Relaxed structures from a DFT study of BH3 adsorbed on Mo(110) precovered with 4.5 N(CH3)2 per nm²

They can include metastable forms and reference structures, such as a clean host or a free molecule. Learned potentials proposed many of the starting structures, and made any amorphous part.

A slab (BC10H33Mo64N5), relaxed in rev-vdW-DF2 with the first 32 atoms held:
113
Lattice="10.9074 0 0 -3.6358 10.2836 0 0 0 22.5" pbc="T T F"
Mo 0 0 6
Mo 2.727 0 6
Mo 5.454 0 6
Mo 8.181 0 6
Mo -0.909 2.571 6
Mo 1.818 2.571 6
Mo 4.545 2.571 6
Mo 7.272 2.571 6
Mo -1.818 5.142 6
Mo 0.909 5.142 6
Mo 3.636 5.142 6
Mo 6.363 5.142 6
Mo -2.727 7.713 6
Mo 0 7.713 6
Mo 2.727 7.713 6
Mo 5.454 7.713 6
Mo 0.909 1.285 8.226
Mo 3.636 1.285 8.226
Mo 6.363 1.285 8.226
Mo 9.089 1.285 8.226
Mo 0 3.856 8.226
Mo 2.727 3.856 8.226
Mo 5.454 3.856 8.226
Mo 8.181 3.856 8.226
Mo -0.909 6.427 8.226
Mo 1.818 6.427 8.226
Mo 4.545 6.427 8.226
Mo 7.272 6.427 8.226
Mo -1.818 8.998 8.226
Mo 0.909 8.998 8.226
Mo 3.636 8.998 8.226
Mo 6.363 8.998 8.226
Mo 10.891 0.019 10.434
Mo -0.89 2.549 10.437
Mo 9.085 5.141 10.44
Mo -2.724 7.721 10.419
Mo 5.471 7.7 10.447
Mo 2.714 0.019 10.476
Mo 5.418 0.03 10.499
Mo 8.148 0.024 10.473
Mo 1.841 2.549 10.488
Mo 4.585 2.531 10.489
Mo 7.296 2.555 10.451
Mo 0.904 5.149 10.47
Mo 3.602 5.17 10.489
Mo 6.332 5.167 10.469
Mo 0.041 7.698 10.462
Mo 2.765 7.676 10.491
Mo 5.446 3.83 12.531
Mo 8.157 3.86 12.508
Mo -1.815 9.001 12.52
Mo 3.632 8.993 12.545
Mo 6.34 9.003 12.512
Mo 2.775 3.821 12.556
Mo 0.055 3.869 12.609
Mo -1.025 6.459 12.563
Mo 0.931 8.961 12.555
Mo 0.876 1.32 12.672
Mo 9.122 1.257 12.661
Mo 7.257 6.392 12.655
Mo 3.592 1.285 12.94
Mo 6.396 1.267 12.926
Mo 1.845 6.426 12.866
Mo 4.59 6.442 12.909
B 0.085 5.534 14.248
N 1.937 1.041 14.533
N 8.062 1.561 14.516
H -1.01 6.192 14.479
N 6.207 6.64 14.516
N 4.992 1.093 14.603
H 8.102 3.747 14.587
N 3.21 6.271 14.59
H 6.319 8.809 14.624
H 0.01 4.402 14.75
H 0.995 6.25 14.702
H -1.517 9.153 14.654
H 3.299 4.153 14.771
H 1.087 9.242 14.809
H 3.231 8.332 15.03
H 1.616 3.053 15.127
H 5.14 3.143 15.075
H 6.211 4.614 15.107
H 4.471 9.828 15.145
C 8.31 2.835 15.197
C 6.449 7.886 15.236
C -1.884 10.047 15.223
C 3.148 5.054 15.397
C 1.325 10.15 15.405
C 8.316 0.542 15.543
C 1.551 2.045 15.538
H 9.358 2.907 15.537
C 6.444 5.597 15.522
H -2.943 9.908 15.484
C 5.029 2.18 15.586
C 3.119 7.372 15.551
H 7.477 7.896 15.64
H 7.504 5.599 15.847
H 9.374 0.568 15.876
H 0.505 1.88 15.865
H 2.172 4.978 15.914
H 2.289 9.969 15.903
H 7.653 2.964 16.08
H 2.137 7.374 16.068
H 5.748 8.02 16.084
H 4.104 2.213 16.188
H 3.94 5.033 16.166
H -1.31 10.005 16.17
H 0.559 10.225 16.196
H 5.873 2.046 16.286
H 3.903 7.282 16.326
H 7.692 0.719 16.443
H 2.184 1.97 16.446
H 5.825 5.77 16.426

A slab (BC10H33Mo64N5), relaxed in rev-vdW-DF2 with the first 32 atoms held:
113
Lattice="10.9074 0 0 -3.6358 10.2836 0 0 0 22.5" pbc="T T F"
Mo 0 0 6
Mo 2.727 0 6
Mo 5.454 0 6
Mo 8.181 0 6
Mo -0.909 2.571 6
Mo 1.818 2.571 6
Mo 4.545 2.571 6
Mo 7.272 2.571 6
Mo -1.818 5.142 6
Mo 0.909 5.142 6
Mo 3.636 5.142 6
Mo 6.363 5.142 6
Mo -2.727 7.713 6
Mo 0 7.713 6
Mo 2.727 7.713 6
Mo 5.454 7.713 6
Mo 0.909 1.285 8.226
Mo 3.636 1.285 8.226
Mo 6.363 1.285 8.226
Mo 9.089 1.285 8.226
Mo 0 3.856 8.226
Mo 2.727 3.856 8.226
Mo 5.454 3.856 8.226
Mo 8.181 3.856 8.226
Mo -0.909 6.427 8.226
Mo 1.818 6.427 8.226
Mo 4.545 6.427 8.226
Mo 7.272 6.427 8.226
Mo -1.818 8.998 8.226
Mo 0.909 8.998 8.226
Mo 3.636 8.998 8.226
Mo 6.363 8.998 8.226
Mo 1.793 2.57 10.434
Mo 9.978 2.556 10.425
Mo -1.807 5.121 10.448
Mo 0.909 5.131 10.447
Mo -0.001 7.713 10.445
Mo 2.716 7.731 10.447
Mo -0.882 10.262 10.446
Mo 4.519 2.591 10.45
Mo 7.238 2.601 10.486
Mo 3.658 5.124 10.495
Mo 6.384 5.127 10.469
Mo 8.161 7.737 10.474
Mo 5.418 7.75 10.493
Mo 4.576 10.246 10.498
Mo -3.62 10.259 10.475
Mo 1.848 10.252 10.475
Mo 0.914 1.302 12.529
Mo 3.65 1.302 12.511
Mo 6.356 1.293 12.531
Mo 9.083 1.305 12.546
Mo 4.524 6.477 12.544
Mo 7.242 6.452 12.537
Mo -0.009 3.817 12.598
Mo 1.807 6.383 12.589
Mo -0.963 6.467 12.59
Mo 8.166 3.813 12.672
Mo 2.773 3.884 12.66
Mo -1.76 9.001 12.68
Mo 0.927 9.014 12.693
Mo 5.447 3.849 12.907
Mo 6.455 9.016 12.925
Mo 3.627 9.03 12.955
B 0.334 5.411 14.158
N 3.855 3.797 14.532
N 7.023 4.044 14.51
H 1.446 5.805 14.543
H 0.558 1.2 14.637
H 0.122 4.214 14.553
H -0.592 6.185 14.557
N 2.024 9.109 14.584
N 5.09 9.175 14.6
N -2.776 9.32 14.551
H 5.355 0.921 14.726
H 3.474 1.706 14.722
H 7.027 6.192 14.66
H 8.904 1.032 14.788
H 6.997 2.007 15.034
H 3.953 5.856 14.958
H 5.235 7.126 15.059
C 0.997 0.339 15.208
H 2.494 7.148 15.229
H -2.324 7.344 15.195
C 5.29 0.015 15.349
C 3.56 2.618 15.339
C 7.236 5.278 15.261
C 8.723 0.118 15.395
H 2.051 0.543 15.441
C 7.151 2.978 15.508
C 3.805 4.906 15.483
H 8.273 5.332 15.64
C 1.964 8.031 15.582
C 5.214 8.088 15.578
C -2.291 8.367 15.568
H 0.612 10.216 15.716
H 0.918 7.749 15.802
H -1.239 8.592 15.832
H 7.765 0.259 15.917
H 2.585 2.741 15.851
H 8.159 2.984 15.971
H 2.821 4.954 15.991
H 4.334 2.429 16.11
H 6.549 5.359 16.128
H 5.93 0.149 16.245
H 9.511 0.086 16.166
H 0.447 0.371 16.17
H 6.149 8.184 16.153
H 6.408 3.109 16.32
H 4.58 4.795 16.265
H 4.38 8.095 16.299
H -2.878 8.443 16.506
H 2.424 8.357 16.534

A slab (BC10H33Mo64N5), relaxed in rev-vdW-DF2 with the first 32 atoms held:
113
Lattice="10.9074 0 0 -3.6358 10.2836 0 0 0 22.5" pbc="T T F"
Mo 0 0 6
Mo 2.727 0 6
Mo 5.454 0 6
Mo 8.181 0 6
Mo -0.909 2.571 6
Mo 1.818 2.571 6
Mo 4.545 2.571 6
Mo 7.272 2.571 6
Mo -1.818 5.142 6
Mo 0.909 5.142 6
Mo 3.636 5.142 6
Mo 6.363 5.142 6
Mo -2.727 7.713 6
Mo 0 7.713 6
Mo 2.727 7.713 6
Mo 5.454 7.713 6
Mo 0.909 1.285 8.226
Mo 3.636 1.285 8.226
Mo 6.363 1.285 8.226
Mo 9.089 1.285 8.226
Mo 0 3.856 8.226
Mo 2.727 3.856 8.226
Mo 5.454 3.856 8.226
Mo 8.181 3.856 8.226
Mo -0.909 6.427 8.226
Mo 1.818 6.427 8.226
Mo 4.545 6.427 8.226
Mo 7.272 6.427 8.226
Mo -1.818 8.998 8.226
Mo 0.909 8.998 8.226
Mo 3.636 8.998 8.226
Mo 6.363 8.998 8.226
Mo 8.198 0.004 10.435
Mo 1.828 2.579 10.441
Mo 0.925 5.141 10.438
Mo 3.676 5.155 10.444
Mo -0.014 7.713 10.44
Mo 7.262 10.247 10.412
Mo -0.916 2.594 10.466
Mo 4.545 2.574 10.455
Mo 7.251 2.579 10.45
Mo -1.806 5.123 10.468
Mo 6.347 5.148 10.49
Mo 2.75 7.717 10.498
Mo 5.418 7.729 10.482
Mo 8.162 7.726 10.461
Mo -0.888 10.274 10.485
Mo 1.806 10.282 10.499
Mo 9.091 1.246 12.535
Mo 0.905 1.298 12.519
Mo 6.383 1.309 12.542
Mo 1.802 6.404 12.526
Mo 7.265 6.437 12.528
Mo -0.875 6.462 12.525
Mo 2.683 3.836 12.555
Mo 0.017 3.767 12.748
Mo 5.487 3.876 12.681
Mo 8.236 3.943 12.696
Mo 3.664 8.886 12.697
Mo -1.867 8.98 12.674
Mo 6.373 9.024 12.693
Mo 0.871 9.1 12.716
Mo 3.652 1.274 12.771
Mo 4.559 6.376 12.91
H 3.033 2.762 14.123
H 1.67 1.304 14.233
B 1.671 2.612 14.258
N 4.44 0.128 14.515
N -1.365 3.877 14.485
N 3.644 7.66 14.518
N 7.68 8.959 14.514
H 6.544 0.733 14.565
N 5.124 4.913 14.574
H 1.795 6.484 14.62
H 8.115 6.889 14.694
H 9.025 1.827 14.826
H 7.231 5.082 14.812
H -0.819 5.934 14.803
H -0.115 0.677 14.962
H 3.051 4.701 15.033
C 2.36 7.307 15.14
H -1.068 9.687 15.124
C 5.622 0.652 15.205
H 1.678 8.168 15.236
H 5.511 8.345 15.157
C 7.972 7.781 15.33
C 9.324 2.737 15.383
H 1.523 2.839 15.445
C 6.326 4.899 15.416
C -1.033 5.003 15.368
C 4.034 4.614 15.512
C -3.525 10.029 15.482
C 4.537 8.109 15.592
C -0.166 10.11 15.576
H 5.42 1.633 15.674
H 4.125 3.586 15.915
H 6.442 3.91 15.901
H -1.996 7.91 15.905
H -0.676 2.502 15.969
H -0.121 4.771 15.953
H 2.319 10.238 16.003
H 3.202 0.736 16.149
H 8.499 2.956 16.09
H 9.056 5.226 16.083
H 2.515 6.878 16.149
H 7.166 7.578 16.059
H 4.145 9.016 16.093
H 6.513 9.759 16.11
H 6.268 5.657 16.221
H -2.679 10.207 16.172
H 0.25 9.372 16.293
H 4.07 5.305 16.376
H 4.661 7.328 16.368

A slab (C10H30Mo64N5), relaxed in rev-vdW-DF2 with the first 32 atoms held:
109
Lattice="10.9074 0 0 -3.6358 10.2836 0 0 0 22.5" pbc="T T F"
Mo 0 0 6
Mo 2.727 0 6
Mo 5.454 0 6
Mo 8.181 0 6
Mo -0.909 2.571 6
Mo 1.818 2.571 6
Mo 4.545 2.571 6
Mo 7.272 2.571 6
Mo -1.818 5.142 6
Mo 0.909 5.142 6
Mo 3.636 5.142 6
Mo 6.363 5.142 6
Mo -2.727 7.713 6
Mo 0 7.713 6
Mo 2.727 7.713 6
Mo 5.454 7.713 6
Mo 0.909 1.285 8.226
Mo 3.636 1.285 8.226
Mo 6.363 1.285 8.226
Mo 9.089 1.285 8.226
Mo 0 3.856 8.226
Mo 2.727 3.856 8.226
Mo 5.454 3.856 8.226
Mo 8.181 3.856 8.226
Mo -0.909 6.427 8.226
Mo 1.818 6.427 8.226
Mo 4.545 6.427 8.226
Mo 7.272 6.427 8.226
Mo -1.818 8.998 8.226
Mo 0.909 8.998 8.226
Mo 3.636 8.998 8.226
Mo 6.363 8.998 8.226
Mo 10.889 0.01 10.442
Mo -0.894 2.563 10.437
Mo 7.293 2.561 10.446
Mo 0.9 5.147 10.448
Mo -1.824 5.16 10.447
Mo 2.711 0.018 10.478
Mo 5.419 0.037 10.483
Mo 8.146 0.029 10.47
Mo 1.845 2.542 10.472
Mo 4.581 2.534 10.491
Mo 3.613 5.157 10.467
Mo 6.336 5.17 10.481
Mo -2.711 7.704 10.452
Mo 0.013 7.701 10.455
Mo 2.756 7.683 10.482
Mo 5.473 7.696 10.456
Mo 2.753 3.846 12.533
Mo 5.454 3.836 12.54
Mo 0.006 3.879 12.535
Mo 8.173 3.875 12.529
Mo -1.799 8.963 12.536
Mo 3.628 9.016 12.531
Mo 6.334 9.003 12.52
Mo -0.889 6.423 12.611
Mo 0.927 8.985 12.553
Mo 0.859 1.306 12.655
Mo 9.107 1.255 12.671
Mo 7.288 6.386 12.683
Mo 1.813 6.476 12.702
Mo 3.56 1.298 12.93
Mo 6.373 1.299 12.935
Mo 4.564 6.431 12.897
N 1.863 1.096 14.537
N 8.038 1.558 14.525
N 3.02 6.286 14.508
N 6.14 6.624 14.507
N 4.95 1.134 14.604
H 8.064 3.741 14.619
H 6.245 8.789 14.642
H 3.029 4.147 14.697
H -1.471 9.238 14.709
H 1.07 9.287 14.808
H 1.255 3.081 14.998
H 3.112 8.336 14.983
H 4.933 3.194 15.063
H 6.148 4.586 15.055
H 4.405 9.821 15.148
C 8.294 2.826 15.217
C 2.857 5.067 15.296
C 6.337 7.863 15.256
C -1.907 10.11 15.257
C 1.297 10.193 15.408
C 8.274 0.529 15.548
C 1.39 2.112 15.493
H 9.349 2.903 15.536
C 6.303 5.567 15.512
C 2.912 7.377 15.478
H -2.966 9.91 15.482
C 4.933 2.228 15.58
H 1.844 5.018 15.736
H 7.341 7.872 15.72
H 9.333 0.529 15.876
H 0.41 1.811 15.91
H 7.322 5.59 15.947
H 1.897 7.42 15.921
H 2.261 10.021 15.91
H 7.655 2.939 16.116
H 3.597 5.011 16.121
H 5.583 7.982 16.06
H 4.031 2.18 16.217
H -1.366 10.125 16.223
H 0.527 10.256 16.195
H 5.811 2.173 16.25
H 5.582 5.699 16.344
H 3.635 7.239 16.307
H 7.657 0.719 16.45
H 2.083 2.232 16.35
